Relaxed structures from a DFT study of GeH4 adsorbed on hydroxylated wurtzite ZnO(0001), with 5.6 bridging OH per nm²

They can include metastable forms and reference structures, such as a clean host or a free molecule. Learned potentials proposed many of the starting structures, and made any amorphous part.

A slab (GeH16O54Zn48), relaxed in r2SCAN+rVV10 with the first 54 atoms held:
119
Lattice="11.174 0 0 -5.587 9.677 0 0 0 29" pbc="T T F"
H 0.863 1.576 5
H 6.45 1.576 5
H 0.863 4.802 5
H 6.45 4.801 5
H 0.863 8.027 5
H 6.45 8.027 5
O 0.86 1.577 5.964
O 6.447 1.577 5.964
O 3.672 3.197 5.997
O 9.259 3.197 5.997
O 0.86 4.803 5.964
O 6.447 4.803 5.964
O -1.915 6.423 5.997
O 3.672 6.423 5.997
O 0.86 8.028 5.964
O 6.447 8.029 5.964
O -1.915 9.648 5.997
O 3.672 9.649 5.997
Zn 4.475 1.585 6.592
Zn 10.062 1.585 6.592
Zn 1.898 3.19 6.626
Zn 7.486 3.19 6.626
Zn -1.112 4.81 6.592
Zn 4.475 4.81 6.592
Zn -3.688 6.416 6.626
Zn 1.899 6.416 6.626
Zn -1.112 8.036 6.592
Zn 4.475 8.036 6.592
Zn -3.688 9.642 6.626
Zn 1.898 9.642 6.626
O 4.606 1.587 8.586
O 10.193 1.587 8.586
O 1.752 3.179 8.559
O 7.339 3.179 8.559
O -0.981 4.812 8.586
O 4.606 4.812 8.586
O 1.752 6.405 8.559
O 7.339 6.405 8.559
O -0.981 8.038 8.586
O 4.606 8.038 8.586
O -3.836 9.63 8.559
O 1.752 9.63 8.559
Zn 3.638 3.2 9.166
Zn 9.225 3.2 9.166
Zn -1.949 6.425 9.166
Zn 3.638 6.425 9.166
Zn -1.949 9.651 9.166
Zn 3.638 9.651 9.166
Zn 0.864 1.565 9.272
Zn 6.451 1.565 9.272
Zn 0.864 4.791 9.272
Zn 6.451 4.79 9.272
Zn 0.864 8.016 9.272
Zn 6.451 8.016 9.272
O 3.583 3.192 11.127
O 9.168 3.193 11.127
O -2.005 6.417 11.127
O 3.581 6.416 11.127
O -2.007 9.643 11.129
O 3.585 9.644 11.126
O 0.888 1.577 11.229
O 6.473 1.575 11.23
O 0.887 4.801 11.23
O 6.474 4.8 11.231
O 0.886 8.026 11.23
O 6.475 8.023 11.229
Zn 4.556 1.58 11.678
Zn 10.145 1.581 11.674
Zn -1.03 4.805 11.678
Zn 4.558 4.805 11.678
Zn -1.031 8.03 11.675
Zn 4.557 8.029 11.673
Zn 1.782 3.19 11.957
Zn 7.367 3.187 11.959
Zn 1.78 6.414 11.958
Zn 7.368 6.412 11.959
Zn -3.812 9.638 11.956
Zn 1.782 9.639 11.953
O 4.531 1.575 13.606
O 10.125 1.579 13.6
O -1.053 4.803 13.604
O 4.535 4.801 13.604
O -1.054 8.027 13.603
O 4.536 8.024 13.598
O 1.801 3.197 13.964
O 7.384 3.187 13.968
O 1.797 6.418 13.967
O 7.387 6.412 13.968
O -3.801 9.639 13.963
O 1.805 9.642 13.956
Zn 3.716 3.19 14.316
Zn 9.301 3.189 14.308
Zn -1.872 6.415 14.315
Zn 3.715 6.415 14.306
Zn -1.877 9.638 14.29
Zn 3.72 9.64 14.3
Zn 0.677 1.587 14.564
Zn 6.265 1.573 14.566
Zn 0.675 4.806 14.569
Zn 6.263 4.801 14.57
Zn 0.679 8.033 14.563
Zn 6.261 8.022 14.568
O -0.308 3.188 15.697
O 5.274 3.189 15.701
O -0.313 6.417 15.7
O 5.279 6.418 15.698
O -0.286 9.641 15.693
O 5.259 9.637 15.709
H 2.418 1.54 16.46
H -0.435 3.171 16.649
H 5.152 6.422 16.65
H 5.062 9.618 16.649
H 5.139 3.18 16.652
H -0.448 6.413 16.651
H -0.356 9.625 16.651
H -3.126 8.736 16.842
Ge 2.421 0.428 17.505
H 1.182 0.548 18.385
H 3.657 0.593 18.39

A slab (GeH16O54Zn48), relaxed in r2SCAN+rVV10 with the first 54 atoms held:
119
Lattice="11.174 0 0 -5.587 9.677 0 0 0 29" pbc="T T F"
H 0.863 1.576 5
H 6.45 1.576 5
H 0.863 4.802 5
H 6.45 4.801 5
H 0.863 8.027 5
H 6.45 8.027 5
O 0.86 1.577 5.964
O 6.447 1.577 5.964
O 3.672 3.197 5.997
O 9.259 3.197 5.997
O 0.86 4.803 5.964
O 6.447 4.803 5.964
O -1.915 6.423 5.997
O 3.672 6.423 5.997
O 0.86 8.028 5.964
O 6.447 8.029 5.964
O -1.915 9.648 5.997
O 3.672 9.649 5.997
Zn 4.475 1.585 6.592
Zn 10.062 1.585 6.592
Zn 1.898 3.19 6.626
Zn 7.486 3.19 6.626
Zn -1.112 4.81 6.592
Zn 4.475 4.81 6.592
Zn -3.688 6.416 6.626
Zn 1.899 6.416 6.626
Zn -1.112 8.036 6.592
Zn 4.475 8.036 6.592
Zn -3.688 9.642 6.626
Zn 1.898 9.642 6.626
O 4.606 1.587 8.586
O 10.193 1.587 8.586
O 1.752 3.179 8.559
O 7.339 3.179 8.559
O -0.981 4.812 8.586
O 4.606 4.812 8.586
O 1.752 6.405 8.559
O 7.339 6.405 8.559
O -0.981 8.038 8.586
O 4.606 8.038 8.586
O -3.836 9.63 8.559
O 1.752 9.63 8.559
Zn 3.638 3.2 9.166
Zn 9.225 3.2 9.166
Zn -1.949 6.425 9.166
Zn 3.638 6.425 9.166
Zn -1.949 9.651 9.166
Zn 3.638 9.651 9.166
Zn 0.864 1.565 9.272
Zn 6.451 1.565 9.272
Zn 0.864 4.791 9.272
Zn 6.451 4.79 9.272
Zn 0.864 8.016 9.272
Zn 6.451 8.016 9.272
O 3.581 3.192 11.128
O 9.172 3.193 11.126
O -2.005 6.418 11.127
O 3.584 6.418 11.127
O -2.004 9.644 11.127
O 3.582 9.643 11.127
O 0.888 1.573 11.229
O 6.475 1.575 11.23
O 0.889 4.803 11.229
O 6.474 4.801 11.23
O 0.888 8.028 11.23
O 6.475 8.026 11.23
Zn 4.557 1.579 11.675
Zn 10.145 1.579 11.675
Zn -1.028 4.806 11.674
Zn 4.557 4.805 11.678
Zn -1.029 8.031 11.677
Zn 4.559 8.031 11.677
Zn 1.777 3.188 11.956
Zn 7.37 3.189 11.954
Zn 1.783 6.416 11.956
Zn 7.368 6.414 11.958
Zn -3.805 9.639 11.959
Zn 1.781 9.64 11.958
O 4.536 1.577 13.603
O 10.125 1.575 13.6
O -1.048 4.805 13.6
O 4.533 4.8 13.606
O -1.051 8.029 13.603
O 4.537 8.026 13.604
O 1.79 3.189 13.962
O 7.392 3.192 13.959
O 1.802 6.424 13.962
O 7.386 6.415 13.966
O -3.786 9.64 13.967
O 1.799 9.645 13.967
Zn 3.713 3.186 14.294
Zn 9.308 3.19 14.303
Zn -1.871 6.416 14.307
Zn 3.718 6.415 14.315
Zn -1.87 9.641 14.313
Zn 3.717 9.64 14.306
Zn 0.676 1.573 14.569
Zn 6.268 1.582 14.564
Zn 0.679 4.813 14.562
Zn 6.267 4.802 14.567
Zn 0.677 8.033 14.567
Zn 6.266 8.028 14.569
O -0.318 3.186 15.708
O 5.297 3.191 15.695
O -0.308 6.415 15.696
O 5.281 6.413 15.7
O -0.309 9.643 15.698
O 5.281 9.64 15.697
H 2.42 4.9 16.38
H -0.434 6.395 16.648
H -0.444 9.634 16.649
H 5.151 9.635 16.649
H -0.501 3.172 16.651
H 5.219 3.17 16.652
H 5.148 6.399 16.651
H 2.492 2.458 16.95
Ge 2.428 3.872 17.508
H 1.175 4.041 18.361
H 3.654 4.123 18.387

A slab (GeH16O54Zn48), relaxed in r2SCAN+rVV10 with the first 54 atoms held:
119
Lattice="11.174 0 0 -5.587 9.677 0 0 0 29" pbc="T T F"
H 0.863 1.576 5
H 6.45 1.576 5
H 0.863 4.802 5
H 6.45 4.801 5
H 0.863 8.027 5
H 6.45 8.027 5
O 0.86 1.577 5.964
O 6.447 1.577 5.964
O 3.672 3.197 5.997
O 9.259 3.197 5.997
O 0.86 4.803 5.964
O 6.447 4.803 5.964
O -1.915 6.423 5.997
O 3.672 6.423 5.997
O 0.86 8.028 5.964
O 6.447 8.029 5.964
O -1.915 9.648 5.997
O 3.672 9.649 5.997
Zn 4.475 1.585 6.592
Zn 10.062 1.585 6.592
Zn 1.898 3.19 6.626
Zn 7.486 3.19 6.626
Zn -1.112 4.81 6.592
Zn 4.475 4.81 6.592
Zn -3.688 6.416 6.626
Zn 1.899 6.416 6.626
Zn -1.112 8.036 6.592
Zn 4.475 8.036 6.592
Zn -3.688 9.642 6.626
Zn 1.898 9.642 6.626
O 4.606 1.587 8.586
O 10.193 1.587 8.586
O 1.752 3.179 8.559
O 7.339 3.179 8.559
O -0.981 4.812 8.586
O 4.606 4.812 8.586
O 1.752 6.405 8.559
O 7.339 6.405 8.559
O -0.981 8.038 8.586
O 4.606 8.038 8.586
O -3.836 9.63 8.559
O 1.752 9.63 8.559
Zn 3.638 3.2 9.166
Zn 9.225 3.2 9.166
Zn -1.949 6.425 9.166
Zn 3.638 6.425 9.166
Zn -1.949 9.651 9.166
Zn 3.638 9.651 9.166
Zn 0.864 1.565 9.272
Zn 6.451 1.565 9.272
Zn 0.864 4.791 9.272
Zn 6.451 4.79 9.272
Zn 0.864 8.016 9.272
Zn 6.451 8.016 9.272
O 3.583 3.193 11.127
O 9.167 3.193 11.127
O -2.005 6.417 11.127
O 3.58 6.416 11.127
O -2.007 9.644 11.129
O 3.585 9.644 11.126
O 0.888 1.577 11.229
O 6.473 1.575 11.23
O 0.887 4.801 11.23
O 6.474 4.8 11.231
O 0.886 8.025 11.23
O 6.475 8.023 11.229
Zn 4.556 1.58 11.677
Zn 10.145 1.581 11.674
Zn -1.03 4.805 11.678
Zn 4.557 4.805 11.678
Zn -1.031 8.03 11.675
Zn 4.557 8.029 11.673
Zn 1.782 3.19 11.958
Zn 7.367 3.187 11.959
Zn 1.78 6.414 11.958
Zn 7.369 6.412 11.959
Zn -3.813 9.639 11.956
Zn 1.782 9.639 11.952
O 4.531 1.576 13.605
O 10.125 1.58 13.6
O -1.053 4.803 13.605
O 4.535 4.802 13.605
O -1.055 8.029 13.604
O 4.537 8.025 13.598
O 1.801 3.196 13.965
O 7.383 3.186 13.968
O 1.797 6.418 13.967
O 7.387 6.411 13.968
O -3.802 9.64 13.963
O 1.805 9.641 13.955
Zn 3.715 3.191 14.316
Zn 9.301 3.19 14.307
Zn -1.872 6.415 14.316
Zn 3.715 6.416 14.306
Zn -1.877 9.639 14.289
Zn 3.72 9.641 14.3
Zn 0.676 1.586 14.565
Zn 6.265 1.572 14.566
Zn 0.676 4.806 14.569
Zn 6.263 4.8 14.57
Zn 0.679 8.033 14.564
Zn 6.261 8.021 14.568
O -0.307 3.187 15.697
O 5.273 3.19 15.701
O -0.313 6.418 15.7
O 5.28 6.419 15.697
O -0.285 9.643 15.693
O 5.257 9.638 15.709
H 2.418 1.416 16.529
H -0.434 3.172 16.649
H 5.153 6.426 16.65
H 5.057 9.625 16.648
H 5.138 3.184 16.652
H -0.448 6.418 16.651
H -0.351 9.635 16.651
H -3.135 8.594 16.771
Ge 2.414 0.248 17.509
H 1.173 0.321 18.393
H 3.647 0.356 18.408

A slab (GeH16O54Zn48), relaxed in r2SCAN+rVV10 with the first 54 atoms held:
119
Lattice="11.174 0 0 -5.587 9.677 0 0 0 29" pbc="T T F"
H 0.863 1.576 5
H 6.45 1.576 5
H 0.863 4.802 5
H 6.45 4.801 5
H 0.863 8.027 5
H 6.45 8.027 5
O 0.86 1.577 5.964
O 6.447 1.577 5.964
O 3.672 3.197 5.997
O 9.259 3.197 5.997
O 0.86 4.803 5.964
O 6.447 4.803 5.964
O -1.915 6.423 5.997
O 3.672 6.423 5.997
O 0.86 8.028 5.964
O 6.447 8.029 5.964
O -1.915 9.648 5.997
O 3.672 9.649 5.997
Zn 4.475 1.585 6.592
Zn 10.062 1.585 6.592
Zn 1.898 3.19 6.626
Zn 7.486 3.19 6.626
Zn -1.112 4.81 6.592
Zn 4.475 4.81 6.592
Zn -3.688 6.416 6.626
Zn 1.899 6.416 6.626
Zn -1.112 8.036 6.592
Zn 4.475 8.036 6.592
Zn -3.688 9.642 6.626
Zn 1.898 9.642 6.626
O 4.606 1.587 8.586
O 10.193 1.587 8.586
O 1.752 3.179 8.559
O 7.339 3.179 8.559
O -0.981 4.812 8.586
O 4.606 4.812 8.586
O 1.752 6.405 8.559
O 7.339 6.405 8.559
O -0.981 8.038 8.586
O 4.606 8.038 8.586
O -3.836 9.63 8.559
O 1.752 9.63 8.559
Zn 3.638 3.2 9.166
Zn 9.225 3.2 9.166
Zn -1.949 6.425 9.166
Zn 3.638 6.425 9.166
Zn -1.949 9.651 9.166
Zn 3.638 9.651 9.166
Zn 0.864 1.565 9.272
Zn 6.451 1.565 9.272
Zn 0.864 4.791 9.272
Zn 6.451 4.79 9.272
Zn 0.864 8.016 9.272
Zn 6.451 8.016 9.272
O 3.583 3.193 11.127
O 9.168 3.193 11.127
O -2.005 6.418 11.127
O 3.581 6.417 11.127
O -2.007 9.644 11.129
O 3.584 9.644 11.126
O 0.888 1.578 11.229
O 6.473 1.576 11.23
O 0.887 4.802 11.23
O 6.475 4.801 11.231
O 0.886 8.027 11.23
O 6.475 8.024 11.229
Zn 4.556 1.58 11.678
Zn 10.145 1.581 11.674
Zn -1.03 4.805 11.678
Zn 4.558 4.806 11.678
Zn -1.031 8.03 11.675
Zn 4.557 8.03 11.674
Zn 1.782 3.191 11.957
Zn 7.367 3.188 11.958
Zn 1.78 6.415 11.958
Zn 7.369 6.413 11.959
Zn -3.812 9.639 11.956
Zn 1.782 9.64 11.953
O 4.531 1.575 13.606
O 10.126 1.58 13.6
O -1.053 4.803 13.604
O 4.535 4.802 13.605
O -1.054 8.028 13.603
O 4.537 8.025 13.599
O 1.801 3.198 13.964
O 7.384 3.188 13.968
O 1.797 6.419 13.967
O 7.387 6.413 13.968
O -3.801 9.64 13.963
O 1.805 9.643 13.957
Zn 3.716 3.191 14.315
Zn 9.302 3.19 14.308
Zn -1.872 6.415 14.314
Zn 3.715 6.416 14.306
Zn -1.876 9.638 14.292
Zn 3.72 9.641 14.301
Zn 0.677 1.588 14.563
Zn 6.266 1.574 14.566
Zn 0.676 4.807 14.568
Zn 6.264 4.802 14.57
Zn 0.679 8.034 14.563
Zn 6.261 8.024 14.568
O -0.309 3.189 15.697
O 5.276 3.19 15.7
O -0.313 6.417 15.7
O 5.279 6.419 15.698
O -0.288 9.642 15.694
O 5.262 9.637 15.709
H 2.416 1.607 16.422
H -0.437 3.171 16.649
H 5.141 3.18 16.652
H -0.447 6.412 16.651
H 5.152 6.422 16.65
H -0.359 9.622 16.652
H 5.068 9.615 16.65
H -3.115 8.821 16.892
Ge 2.426 0.535 17.506
H 1.185 0.681 18.38
H 3.661 0.738 18.385
